Computed values

[r2SCAN+rVV10] Cu(100) surface carrying 7.9 adsorbed chlorine atoms per nm², with no termination before adsorption, 1.01 nm² surface cell: initial-state mean Bader charge of the surface copper atoms that go on to bond 2 added Cl = -0.02 e, post-modification mean Bader charge of surface Cu bound to 2 added Cl = 0.26 e, ⟨d(Cu–Cu)⟩ of the intact back bonds before modification for surface Cu bonded to 2 of the added Cl atoms = 2.499 Å, mean bond distance from surface Cu carrying 2 added Cl to its back-bonded Cu neighbors, intact bonds, after modification = 2.520 Å
[r2SCAN+rVV10] InGaZnO4 (amorphous, initially bare) after HCl adsorption to a surface coverage of 6.0 per square nanometer, 1.16 nm² surface cell (remark: a rebuilt layer, which a real surface needn't reach; one patch of a glass that a learned potential made): initial-state mean Bader charge of the surface gallium atoms that go on to bond 1 added Cl = 1.93 e, post-modification mean Bader charge of surface Ga bound to 1 added Cl = 1.96 e, mean Ga–O back-bond length before modification, for back bonds that stay intact, surface Ga bonded to 1 of the added Cl = 1.857 Å, final mean length of surviving Ga–O back bonds at surface Ga coordinated by 1 added Cl = 1.907 Å
[r2SCAN+rVV10] fluorinated α-Al2O3(0001) surface bearing 15.3 bridging F/nm², after 4.4 O/nm² were each substituted by 2 F, 1.37 nm² surface cell (remark: a rebuilt layer, which a real surface needn't reach): pre-modification mean Bader charge, lifted surface Al bonded to 2 added F = 2.62 e, post-modification mean Bader charge, lifted surface Al bonded to 2 added F = 2.64 e, mean length of the intact back bonds to F before the modification (lifted surface Al bonded to 2 F of the added atoms) = 1.757 Å, mean length of the intact back bonds to F after the modification (lifted surface Al bonded to 2 F of the added atoms) = 1.791 Å
[r2SCAN+rVV10] fluorinated monoclinic HfO2 (001) surface with 7.6 F in bridging sites per nm², after 3.8 HF per nm² adsorbed, 1.05 nm² surface cell (remark: the starting surface has a lower form): initial-state mean Bader charge of the surface hafnium atoms that go on to bond 1 added F = 2.72 e, post-modification mean Bader charge of surface Hf bound to 1 added F = 2.81 e, pre-modification mean length of intact back-bonds to F and O at surface Hf sites that receive 1 added F = 2.071 Å, bond distance averaged over the intact back bonds from surface Hf carrying 1 added F to its F and O neighbors, after modification = 2.149 Å